CoSnS [P2$_{1}$/c] was studied in r2SCAN, where its number of electrons in occupied 3d states per Co atom equals 7.9, its occupied Co 3d band centre relative to the VBM equals -1.87 eV, its number of electrons in occupied 5s states per Sn atom equals 1.5, its occupied Sn 5s band centre relative to the VBM equals -7.09 eV, its number of electrons in occupied 5p states per Sn atom equals 2.4 and its occupied Sn 5p band centre relative to the VBM equals -3.62 eV.

Within r2SCAN+U, Mn2O3F [Cmcm] is found to have a number of electrons in occupied 3d states per Mn atom of 4.8, an occupied Mn 3d band centre relative to the VBM of -3.98 eV, a number of electrons in occupied 2p states per O atom of 5.0, an occupied O 2p band centre relative to the VBM of -3.15 eV, a number of electrons in occupied 2p states per F atom of 5.6 and an occupied F 2p band centre relative to the VBM of -5.28 eV.

C$_{10}$H$_{24}$CuN$_{4}$O$_{14}$ [P-1] was studied in r2SCAN+rVV10, where its number of electrons in occupied 2p states per N atom equals 3.8, its occupied N 2p band centre relative to the VBM equals -7.13 eV, its number of electrons in occupied 1s states per H atom equals 0.5, its occupied H 1s band centre relative to the VBM equals -6.94 eV, its number of electrons in occupied 3d states per Cu atom equals 9.2 and its occupied Cu 3d band centre relative to the VBM equals -1.97 eV.

CaGa$_{2}$As$_{2}$ [P2/m] was studied in r2SCAN, where its number of electrons in occupied 4s states per Ga atom equals 1.1, its occupied Ga 4s band centre relative to the VBM equals -6.90 eV, its number of electrons in occupied 4p states per Ga atom equals 1.9, its number of electrons in occupied 4s states per As atom equals 1.5, its occupied As 4s band centre relative to the VBM equals -11.13 eV and its number of electrons in occupied 4p states per As atom equals 4.1.